We ran HSE06@PBE on a 2D sheet of molybdomenite (PbSeO3) (3 layers thick) and found that its electron affinity is 2.65 eV.